Calculated properties

With r2SCAN, we obtain for a neutral Ag vacancy (13-fold site) in MgLa3Ag4 (P4/mmm) (32-atom cell, from the pure elements) (remark: doubtful: the cell's symmetry or starting geometry may have kept it from a lower structure) an energy of formation of 0.88 eV.

With SevenNet-0 (machine-learned potential), we obtain for the point defect V<sub>Sr</sub><sup>×</sup> in SrZn<sub>2</sub>Al<sub>6</sub> (No. 123) (36-atom supercell, elemental reference states) an energy of formation of 2.48 eV.

With optB86b-vdW, we obtain for the point defect V<sub>Na</sub><sup>×</sup> in Na<sub>2</sub>TiF<sub>6</sub> (No. 162) (27-atom supercell, elemental reference states) (remark: doubtful: it includes the strain energy of another functional's geometry) an energy of formation of 6.65 eV.

Calculations on the point defect V<sub>Ba</sub><sup>×</sup> in BaFe<sub>2</sub>C<sub>2</sub> (No. 139) (25-atom supercell, elemental reference states) with r2SCAN (remark: doubtful: it includes the strain energy of another functional's geometry) yield an energy of formation of 1.27 eV.

Calculations on the point defect H<sub>i</sub><sup>×</sup> in KVS<sub>2</sub>O<sub>8</sub> (No. 12) (36-atom supercell, elemental reference states) with PBEsol yield an energy of formation of 0.78 eV.

Calculations on the point defect S<sub>i</sub><sup>×</sup> in NpS (No. 225) (sulfur-rich, 32 atoms/cell) with r2SCAN yield an energy of formation of -3.04 eV.

Calculations on the point defect V<sub>Pd</sub><sup>×</sup> (site 1 of 5) in ScNbPd<sub>14</sub> (No. 123) (32-atom supercell, elemental reference states) with r2SCAN yield an energy of formation of 1.41 eV.

Calculations on the point defect Nb<sub>As</sub><sup>×</sup> (site 6 of 6) in NbMo<sub>3</sub>As<sub>6</sub> (No. 8) (30-atom supercell, elemental reference states) with PET-OMat-S (machine-learned potential) yield an energy of formation of 1.92 eV.

With PBEsol, we obtain for the point defect V<sub>As</sub><sup>×</sup> (site 1 of 5) in ordered Ga<sub>0.75</sub>Al<sub>0.25</sub>P<sub>0.375</sub>As<sub>0.625</sub> (No. 6) (32-atom supercell, elemental reference states) an energy of formation of 2.98 eV.

Calculations on the point defect Ga<sub>Sb</sub><sup>×</sup> in GaGe<sub>2</sub>Sb (No. 122) (32-atom supercell, elemental reference states) with SevenNet-0 (machine-learned potential) yield an energy of formation of -0.13 eV.

With PET-OMAD-S (machine-learned potential), we obtain for the point defect V<sub>Ga</sub><sup>×</sup> (4-fold site) in Ba<sub>2</sub>Pt<sub>4</sub>Ga<sub>3</sub>Sb (No. 21) (30-atom supercell, elemental reference states) an energy of formation of 1.14 eV.

Calculations on a neutral Zn vacancy (site 3 of 4) in CaMg3Zn8 (Cm) (36-atom cell, from the pure elements) with LDA (remark: doubtful: it includes the strain energy of another functional's geometry) yield an energy of formation of 0.80 eV.

With r2SCAN+SOC, we obtain for a neutral Zr-on-Mo antisite in ZrMoSeTe3 (P3m1) (24-atom cell, from the pure elements) (remark: doubtful: it includes the strain energy of another functional's geometry) an energy of formation of -1.28 eV.

With OFR2, we obtain for the point defect Ca<sub>Pb</sub><sup>×</sup> in CaPbHf<sub>2</sub>O<sub>6</sub> (No. 44) (40-atom supercell, elemental reference states) (remark: doubtful: it includes the strain energy of another functional's geometry) an energy of formation of -3.95 eV.

With HSE06, we obtain for the point defect V<sub>O</sub><sup>×</sup> (site 3 of 4) in KLuW<sub>2</sub>O<sub>8</sub> (No. 15) (48-atom supercell, elemental reference states) (remark: doubtful: it includes the strain energy of another functional's geometry) an energy of formation of 5.48 eV.

Calculations on the point defect Vac<sub>V</sub><sup>×</sup> (8-fold site) in V<sub>3</sub>Au<sub>2</sub> (No. 139) (gold-rich, 25 atoms/cell) with HSE06 (remark: doubtful: it includes the strain energy of another functional's geometry) yield an energy of formation of 2.62 eV.